DFT (r2SCAN) run on hexagonal TaN (P-6m2), substitutional Ge on the Ta site (Ge_Ta), rich limits from the elemental reference phases or the onset of spontaneous vacancy formation, neglecting secondary compound phases (remark: not checked against measurements) finished: solution energy of Ge under Ta-rich conditions, relative to bulk Ge = 4.92 eV, solution energy of Ge under N-rich conditions, relative to bulk Ge = 2.26 eV
HSE06 on r²SCAN geometries run on an extra Y atom in amorphous In2O3, charge +3, Fermi level at mid-gap, mean over cells' lowest sites (remark: not checked against measurements; a learned potential made the glass) finished: solution energy with a gas-phase Y atom as reference = -13.41 eV
optB86b-vdW on r²SCAN geometries run on hexagonal ZrB2 (P6/mmm), substitutional Ir on the Zr site (Ir_Zr) (remark: not checked against measurements; may not be converged with the cell's size) finished: Ir impurity formation energy, referenced to bulk Ir and bulk Zr = 5.42 eV
HSE06 on r²SCAN geometries run on an extra La atom in amorphous Zr2Al2O7, charge +3, Fermi level at mid-gap, mean over cells' lowest sites (remark: not checked against measurements; a learned potential made the glass) finished: solution energy with a gas-phase La atom as reference = -8.92 eV
DFT (r2SCAN) run on cubic Mo3Si (Pm-3n), substitutional Ti on the Mo site (Ti_Mo), rich limits from the elemental reference phases or the onset of spontaneous vacancy formation, neglecting secondary compound phases (remark: not checked against measurements) finished: solution energy of Ti under Mo-rich conditions, relative to bulk Ti = -0.94 eV, solution energy of Ti under Si-rich conditions, relative to bulk Ti = -1.38 eV
DD-PBE0 on r²SCAN geometries run on isolated Co atom dissolved in a-SiOₓ of composition x = 1.75, q = +2, midgap Fermi level, mean over the most stable site in each supercell (remark: not checked against measurements; the glass is a bond-switching model) finished: solution energy with a gas-phase Co atom as reference = 0.41 eV
PBEsol on rescaled r²SCAN geometries run on cubic CoSi (P213), phosphorus trapped by the silicon vacancy, P neighbouring 7 Co and 6 Si, vacancy creation included, P from PH3 precursor giving off H2, Si removed to its elemental phase (remark: not checked against measurements) finished: heat of solution without zero-point correction = 0.34 eV, solution energy E_sol with r²SCAN ZPE = 0.16 eV
DFT (r2SCAN) run on tetragonal WSi2 (I4/mmm), C interstitial defect (C_i), energetically preferred site, surrounded by 3 Si and 2 W, C chemical potential from diamond (remark: not checked against measurements) finished: heat of solution without zero-point correction = 4.76 eV
DFT (r2SCAN) run on cubic NiSi2 (Fm-3m), substitutional Zn on the Ni site (Zn_Ni), rich limits from the elemental reference phases or the onset of spontaneous vacancy formation, neglecting secondary compound phases (remark: not checked against measurements) finished: solution energy of Zn under Ni-rich conditions, relative to bulk Zn = 2.67 eV, solution energy of Zn under Si-rich conditions, relative to bulk Zn = 2.33 eV
RPBE on r²SCAN geometries run on RhSi (Pnma), Ta on Rh's site (remark: not checked against measurements; may not be converged with the cell's size) finished: Ta impurity formation energy, referenced to bulk Ta and bulk Rh = 1.86 eV
optB86b-vdW on r²SCAN geometries run on Ni2Al3 (P-3m1), Mn on Al's site, the lowest of the inequivalent sites, rich limits set by the pure elements or spontaneous vacancies, ignoring other compounds (remark: not checked against measurements) finished: solution energy of Mn under Ni-rich conditions, relative to bulk Mn = 0.48 eV, solution energy of Mn under Al-rich conditions, relative to bulk Mn = 1.51 eV
DFT (r2SCAN) run on tetragonal Mo2N (I41/amd), substitutional Y on the Mo site (Y_Mo) (remark: not checked against measurements; the host's order may not be its lowest; the perfect host can distort, which makes this less sure; the ideal crystal is unstable in this method; may not be converged with the cell's size) finished: Y impurity formation energy, referenced to bulk Y and bulk Mo = -1.28 eV
PBEsol on r²SCAN geometries run on hexagonal NbSi2 (P6222), substitutional Au on the Nb site (Au_Nb) (remark: not checked against measurements) finished: Au impurity formation energy, referenced to bulk Au and bulk Nb = 3.36 eV
r²SCAN+rVV10 on r²SCAN geometries run on additional Pt atom in F-doped silica glass (SiOF) with 7% F, charge state q = 0, lowest-energy site per supercell, averaged over supercells (remark: not checked against measurements; the glass is a bond-switching model) finished: solution energy referenced to bulk Pt = 3.70 eV, solution energy with a gas-phase Pt atom as reference = -2.41 eV
DFT (r2SCAN) run on ZrC (Fm-3m), interstitial Ge (remark: not checked against measurements; it pushes an atom of C off its site) finished: solution energy of Ge relative to bulk Ge = 5.71 eV
DD-PBE0 on r²SCAN geometries run on excess Mo atom in non-crystalline Al3O3N, charge state q = 0, lowest-energy site per supercell, averaged over supercells (remark: not checked against measurements; a learned potential made the glass) finished: solution energy with a gas-phase Mo atom as reference = -0.99 eV